Computed values

We ran HISS + one-dimensional multiphonon theory with HSE06 coupling on a vacancy of S in zinc-blende ZnS (space group F-43m) (net spin 1 μB at charge +1 and 0 μB at charge 0) (remark: one charge is never the lowest (negative U); one vibration describes it poorly; from an extrapolated curve; other routes probably dominate; such values missed their lab check badly, and real capture can be far faster) and found that its direct multiphonon capture cross-section at 300 K (hole capture at charge 0) is 1.4e-15 cm².
When C incorporated on the Si sublattice paired with Ge incorporated on the Si sublattice in beta-trisilicon tetranitride (net spin 1 μB at charge -1 and 0 μB at charge -2) is calculated with r2SCAN + one-dimensional multiphonon theory with HSE06 coupling (remark: such values missed their lab check badly, and real capture can be far faster), the direct multiphonon capture cross-section at 300 K (electron capture at charge -1) is 4.4e-16 cm².
When interstitial C in 3C-SiC (space group F-43m) (net spin 0 μB at charge +2 and 1 μB at charge +1) is calculated with r2SCAN + one-dimensional multiphonon theory with HSE06 coupling (remark: the carrier changes its orbital on the way; from an extrapolated curve; other routes probably dominate; such values missed their lab check badly, and real capture can be far faster), the direct multiphonon capture cross-section at 300 K (electron capture at charge +2) is 8.9e-19 cm².
We ran r2SCAN + one-dimensional multiphonon theory with HSE06 coupling on Co incorporated on the Mg sublattice in magnesium monoxide (space group No. 225) (net spin 0 μB at charge +1 and 1 μB at charge 0, in a metastable form at charge 0) (remark: the spin is unsure; a lower electronic state was found; a real capture probably passes through an excited state; from an extrapolated curve; other routes probably dominate; such values missed their lab check badly, and real capture can be far faster) and found that its direct multiphonon capture cross-section at 300 K (electron capture at charge +1) is 1.8e-21 cm².
When Mo incorporated on the Al sublattice in sapphire (aluminum(III) oxide) (net spin 2 μB at charge -1 and 1 μB at charge -2) is calculated with HSE06 + one-dimensional multiphonon theory (remark: such values missed their lab check badly, and real capture can be far faster), the direct multiphonon capture cross-section at 300 K (electron capture at charge -1) is 5.5e-21 cm², the direct multiphonon capture cross-section at 150 K (electron capture at charge -1) is 5.6e-22 cm², the direct multiphonon capture cross-section at 450 K (electron capture at charge -1) is 2.3e-20 cm², the direct multiphonon capture coefficient at 300 K (electron capture at charge -1) is 1e-13 cm³/s and the activation energy of the capture cross-section near 300 K (electron capture at charge -1) is 0.09 eV.
We ran DD-r2SCAN + one-dimensional multiphonon theory with HSE06 coupling on substitutional Sb paired with a C interstitial in diamond cubic elemental silicon (net spin 1 μB at charge 0 and 0 μB at charge -1) (remark: such values missed their lab check badly, and real capture can be far faster) and found that its direct multiphonon capture cross-section at 300 K (electron capture at charge 0) is 2.4e-14 cm².
When Mn incorporated on the B sublattice in cubic boron nitride (net spin 3 μB at charge +1 and 4 μB at charge 0, in a metastable form at charge +1) is calculated with r2SCAN + one-dimensional multiphonon theory with HSE06 coupling (remark: a lower electronic state was found; from an extrapolated curve; such values missed their lab check badly, and real capture can be far faster), the direct multiphonon capture cross-section at 300 K (hole capture at charge 0) is 2.1e-17 cm².
When Y incorporated on the Sn sublattice in rutile tin(IV) oxide (net spin 2 μB at charge +1 and 1 μB at charge 0) is calculated with HSE06 + one-dimensional multiphonon theory (remark: the carrier changes its orbital on the way; from an extrapolated curve; other routes probably dominate; such values missed their lab check badly, and real capture can be far faster), the direct multiphonon capture cross-section at 300 K (electron capture at charge +1) is 1.9e-22 cm², the direct multiphonon capture cross-section at 150 K (electron capture at charge +1) is 2.3e-23 cm², the direct multiphonon capture cross-section at 450 K (electron capture at charge +1) is 8.6e-22 cm², the direct multiphonon capture coefficient at 300 K (electron capture at charge +1) is 4.6e-15 cm³/s and the activation energy of the capture cross-section near 300 K (electron capture at charge +1) is 0.10 eV.
We ran r2SCAN + one-dimensional multiphonon theory with HSE06 coupling on O on Sb's site in zinc-blende GaSb (space group F-43m) (net spin 1 μB at charge 0 and 0 μB at charge -1, in a metastable form at charge -1) (remark: one charge is never the lowest (negative U); from an extrapolated curve; such values missed their lab check badly, and real capture can be far faster) and found that its direct multiphonon capture cross-section at 300 K (hole capture at charge -1) is 2.2e-14 cm².
When Fe on Al's site in rhombohedral LaAlO3 (space group R-3c) (net spin 5 μB at charge 0 and 4 μB at charge -1) is calculated with DD-r2SCAN + one-dimensional multiphonon theory with HSE06 coupling (remark: from an extrapolated curve; other routes probably dominate; depends on where the coupling is taken; such values missed their lab check badly, and real capture can be far faster), the direct multiphonon capture cross-section at 300 K (electron capture at charge 0) is 2.3e-19 cm².
We ran DD-r2SCAN + one-dimensional multiphonon theory with HSE06 coupling on P incorporated on the Si sublattice paired with P incorporated on the Si sublattice in α-quartz silicon(IV) oxide (net spin 1 μB at charge -1 and 0 μB at charge -2, in a metastable form at charge -2) (remark: one charge is never the lowest (negative U); it has rearranged away from the named sites; one vibration describes it poorly; the repulsion is overstated; depends on where the coupling is taken; such values missed their lab check badly, and real capture can be far faster) and found that its direct multiphonon capture cross-section at 300 K (electron capture at charge -1) is 1.4e-22 cm².
We ran HSE06 + one-dimensional multiphonon theory on Bi on La's site in hexagonal La2O3 (space group P-3m1) (net spin 1 μB at charge +1 and 0 μB at charge 0) (remark: one charge is never the lowest (negative U); the host also self-traps holes; from an extrapolated curve; near or past the s-wave limit, so it only shows fast capture; such values missed their lab check badly, and real capture can be far faster) and found that its direct multiphonon capture cross-section at 300 K (hole capture at charge 0) is 2.6e-14 cm², its direct multiphonon capture cross-section at 150 K (hole capture at charge 0) is 3.9e-14 cm², its direct multiphonon capture cross-section at 450 K (hole capture at charge 0) is 1.9e-14 cm², its direct multiphonon capture coefficient at 300 K (hole capture at charge 0) is 2e-07 cm³/s and its activation energy of the capture cross-section near 300 K (hole capture at charge 0) is -0.02 eV.
When Mn incorporated on the Zr sublattice in monoclinic zirconium(IV) oxide (net spin 3 μB at charge 0 and 4 μB at charge -1) is calculated with HISS + one-dimensional multiphonon theory with HSE06 coupling (remark: the host also self-traps holes; other routes probably dominate; depends on where the coupling is taken; such values missed their lab check badly, and real capture can be far faster), the direct multiphonon capture cross-section at 300 K (hole capture at charge -1) is 5.7e-16 cm².
We ran r2SCAN + one-dimensional multiphonon theory with HSE06 coupling on Ir incorporated on the In sublattice in bixbyite diindium trioxide (space group No. 206) (on the In site with 6 O neighbours at a mean 2.18 Å, net spin 2 μB at charge +2 and 1 μB at charge +1) (remark: the host also self-traps holes; from an extrapolated curve; the repulsion is overstated; depends on where the coupling is taken; such values missed their lab check badly, and real capture can be far faster) and found that its direct multiphonon capture cross-section at 300 K (hole capture at charge +1) is 1.7e-20 cm².
We ran DD-r2SCAN + one-dimensional multiphonon theory with HSE06 coupling on Al incorporated on the Ga sublattice paired with an O vacancy defect in monoclinic gallium sesquioxide (on the Ga site with 6 O neighbours at a mean 2.00 Å and the O site with 3 Ga neighbours at a mean 1.87 Å, net spin 1 μB at charge +1 and 0 μB at charge 0, in a metastable form at charge +1) (remark: one charge is never the lowest (negative U); the pair isn't bound at some charges; from an extrapolated curve; such values missed their lab check badly, and real capture can be far faster) and found that its direct multiphonon capture cross-section at 300 K (electron capture at charge +1) is 1.1e-15 cm².
When a single vacancy paired with a H interstitial in diamond (carbon) (net spin 2 μB at charge -1 and 1 μB at charge -2) is calculated with HSE06 + one-dimensional multiphonon theory (remark: from an extrapolated curve; other routes probably dominate; such values missed their lab check badly, and real capture can be far faster), the direct multiphonon capture cross-section at 300 K (electron capture at charge -1) is 8.9e-23 cm², the direct multiphonon capture cross-section at 150 K (electron capture at charge -1) is 7.7e-24 cm², the direct multiphonon capture cross-section at 450 K (electron capture at charge -1) is 4e-22 cm², the direct multiphonon capture coefficient at 300 K (electron capture at charge -1) is 1.5e-15 cm³/s and the activation energy of the capture cross-section near 300 K (electron capture at charge -1) is 0.09 eV.